DFT results

With scalar-relativistic r2SCAN, we obtain for a free pair of neutral carbon and lanthanum atoms (lowest-energy state found, separate α and β spatial orbitals) a N$_α$ − N$_β$ at R = 0.15 Å of 3, a N$_α$ − N$_β$ at R = 0.2 Å of 3, a N$_α$ − N$_β$ at R = 0.25 Å of 3, a N$_α$ − N$_β$ at R = 0.3 Å of 1, a N$_α$ − N$_β$ at R = 0.35 Å of 1 and a N$_α$ − N$_β$ at R = 0.4 Å of 1. With scalar-relativistic r2SCAN, we obtain for a free pair of neutral germanium and bismuth atoms (lowest-energy state found, separate α and β spatial orbitals) a N$_α$ − N$_β$ at R = 1.4 Å of 1, a N$_α$ − N$_β$ at R = 1.5 Å of 1, a N$_α$ − N$_β$ at R = 1.6 Å of 1, a N$_α$ − N$_β$ at R = 1.8 Å of 1, a N$_α$ − N$_β$ at R = 2 Å of 1 and a N$_α$ − N$_β$ at R = 2.2 Å of 1. With scalar-relativistic r2SCAN, we obtain for a free pair of neutral rubidium and palladium atoms (lowest-energy state found, separate α and β spatial orbitals) a N$_α$ − N$_β$ at R = 0.3 Å of 1, a N$_α$ − N$_β$ at R = 0.35 Å of 1, a N$_α$ − N$_β$ at R = 0.45 Å of 3, a N$_α$ − N$_β$ at R = 0.5 Å of 1, a N$_α$ − N$_β$ at R = 0.6 Å of 1 and a N$_α$ − N$_β$ at R = 0.7 Å of 1. With scalar-relativistic Hartree-Fock, we obtain for a free pair of neutral indium and gold atoms (lowest-energy state found, separate α and β spatial orbitals) (remark: unlike r2SCAN's) a N$_α$ − N$_β$ at R = 0.45 Å of 2, a N$_α$ − N$_β$ at R = 0.6 Å of 2, a N$_α$ − N$_β$ at R = 1.5 Å of 2 and a N$_α$ − N$_β$ at R = 1.6 Å of 2. With scalar-relativistic r2SCAN, we obtain for an isolated system of two neutral fluorine atoms (lowest-energy state found, separate α and β spatial orbitals) a N$_α$ − N$_β$ at R = 0.3 Å of 2, a N$_α$ − N$_β$ at R = 0.35 Å of 4, a N$_α$ − N$_β$ at R = 0.4 Å of 4, a N$_α$ − N$_β$ at R = 0.45 Å of 4, a N$_α$ − N$_β$ at R = 0.5 Å of 2 and a N$_α$ − N$_β$ at R = 0.6 Å of 0.00. With scalar-relativistic r2SCAN, we obtain for a free pair of neutral boron and iron atoms (lowest-energy state found, separate α and β spatial orbitals) (remark: spin-contaminated, so the true ground state's may differ) a N$_α$ − N$_β$ at R = 1.5 Å of 3. Calculations on a free pair of neutral krypton and rubidium atoms (lowest-energy state found, separate α and β spatial orbitals) with scalar-relativistic r2SCAN yield a N$_α$ − N$_β$ at R = 1.3 Å of 3, a N$_α$ − N$_β$ at R = 1.4 Å of 1, a N$_α$ − N$_β$ at R = 1.5 Å of 1, a N$_α$ − N$_β$ at R = 1.6 Å of 1, a N$_α$ − N$_β$ at R = 1.8 Å of 1 and a N$_α$ − N$_β$ at R = 2 Å of 1. With scalar-relativistic MP2, we obtain for a free pair of neutral titanium and vanadium atoms (lowest-energy state found, separate α and β spatial orbitals) (remark: less sure, as one determinant describes the pair poorly; unlike r2SCAN's) a N$_α$ − N$_β$ at R = 1.5 Å of 1, a N$_α$ − N$_β$ at R = 1.6 Å of 1 and a N$_α$ − N$_β$ at R = 1.8 Å of 1. Calculations on a free pair of neutral arsenic and barium atoms (lowest-energy state found, separate α and β spatial orbitals) with scalar-relativistic MP2 (remark: unlike r2SCAN's) yield a N$_α$ − N$_β$ at R = 0.7 Å of 1. Calculations on a free Hf⁰ atom (spin-unrestricted, lowest state obtained) with scalar-relativistic r2SCAN (remark: lacks spin-orbit coupling, which matters here) yield a net number of unpaired spins of 2. Calculations on a free pair of neutral sulfur and cadmium atoms (lowest-energy state found, separate α and β spatial orbitals) with scalar-relativistic r2SCAN yield a N$_α$ − N$_β$ at R = 0.25 Å of 0.00, a N$_α$ − N$_β$ at R = 0.3 Å of 2, a N$_α$ − N$_β$ at R = 0.35 Å of 2, a N$_α$ − N$_β$ at R = 0.4 Å of 2, a N$_α$ − N$_β$ at R = 0.45 Å of 0.00 and a N$_α$ − N$_β$ at R = 0.5 Å of 0.00. With scalar-relativistic r2SCAN, we obtain for a free pair of neutral cadmium and bismuth atoms (lowest-energy state found, separate α and β spatial orbitals) (remark: spin-contaminated, so the true ground state's may differ) a N$_α$ − N$_β$ at R = 0.6 Å of 1. With scalar-relativistic PBE0, we obtain for a free pair of neutral iron and iridium atoms (lowest-energy state found, separate α and β spatial orbitals) (remark: unlike r2SCAN's) a N$_α$ − N$_β$ at R = 1.5 Å of 1. Calculations on a free pair of neutral argon and iron atoms (lowest-energy state found, separate α and β spatial orbitals) with scalar-relativistic r2SCAN (remark: spin-contaminated, so the true ground state's may differ) yield a N$_α$ − N$_β$ at R = 1.6 Å of 2. With scalar-relativistic PBE0, we obtain for an isolated pair of neutral Al and P atoms (lowest electronic state found, spin-unrestricted) (remark: unlike r2SCAN's) a N$_α$ − N$_β$ at R = 0.125 Å of 2. Calculations on a free pair of neutral krypton and indium atoms (lowest-energy state found, separate α and β spatial orbitals) with scalar-relativistic Hartree-Fock (remark: unlike r2SCAN's) yield a N$_α$ − N$_β$ at R = 0.6 Å of 1. Calculations on a free pair of neutral iodine and mercury atoms (lowest-energy state found, separate α and β spatial orbitals) with scalar-relativistic r2SCAN yield a N$_α$ − N$_β$ at R = 0.4 Å of 3, a N$_α$ − N$_β$ at R = 0.45 Å of 3, a N$_α$ − N$_β$ at R = 0.5 Å of 3, a N$_α$ − N$_β$ at R = 0.6 Å of 3, a N$_α$ − N$_β$ at R = 0.7 Å of 3 and a N$_α$ − N$_β$ at R = 0.8 Å of 3. Calculations on a free pair of neutral carbon and barium atoms (lowest-energy state found, separate α and β spatial orbitals) with scalar-relativistic r2SCAN yield a N$_α$ − N$_β$ at R = 0.45 Å of 0.00, a N$_α$ − N$_β$ at R = 0.5 Å of 0.00, a N$_α$ − N$_β$ at R = 0.6 Å of 2, a N$_α$ − N$_β$ at R = 0.7 Å of 0.00, a N$_α$ − N$_β$ at R = 0.8 Å of 0.00 and a N$_α$ − N$_β$ at R = 0.9 Å of 0.00. Calculations on a free pair of neutral beryllium and krypton atoms (lowest-energy state found, separate α and β spatial orbitals) with scalar-relativistic r2SCAN yield a N$_α$ − N$_β$ at R = 2.4 Å of 0.00, a N$_α$ − N$_β$ at R = 2.6 Å of 0.00, a N$_α$ − N$_β$ at R = 2.8 Å of 0.00, a N$_α$ − N$_β$ at R = 3 Å of 0.00, a N$_α$ − N$_β$ at R = 3.25 Å of 0.00 and a N$_α$ − N$_β$ at R = 3.5 Å of 0.00. With scalar-relativistic r2SCAN, we obtain for a free pair of neutral scandium and lutetium atoms (lowest-energy state found, separate α and β spatial orbitals) a N$_α$ − N$_β$ at R = 0.3 Å of 2, a N$_α$ − N$_β$ at R = 0.35 Å of 2, a N$_α$ − N$_β$ at R = 0.4 Å of 2, a N$_α$ − N$_β$ at R = 0.45 Å of 2, a N$_α$ − N$_β$ at R = 0.5 Å of 2 and a N$_α$ − N$_β$ at R = 0.6 Å of 2. Calculations on a free pair of neutral phosphorus and yttrium atoms (lowest-energy state found, separate α and β spatial orbitals) with scalar-relativistic r2SCAN yield a N$_α$ − N$_β$ at R = 1.8 Å of 0.00, a N$_α$ − N$_β$ at R = 2 Å of 0.00 and a N$_α$ − N$_β$ at R = 2.2 Å of 0.00. With scalar-relativistic r2SCAN, we obtain for a free pair of neutral neon and cesium atoms (lowest-energy state found, separate α and β spatial orbitals) (remark: spin-contaminated, so the true ground state's may differ) a N$_α$ − N$_β$ at R = 0.6 Å of 1. With scalar-relativistic r2SCAN, we obtain for a free pair of neutral hydrogen and palladium atoms (lowest-energy state found, separate α and β spatial orbitals) a N$_α$ − N$_β$ at R = 1.2 Å of 1 and a N$_α$ − N$_β$ at R = 1.3 Å of 1. Calculations on a free pair of neutral phosphorus and krypton atoms (lowest-energy state found, separate α and β spatial orbitals) with scalar-relativistic Hartree-Fock (remark: unlike r2SCAN's) yield a N$_α$ − N$_β$ at R = 0.6 Å of 5.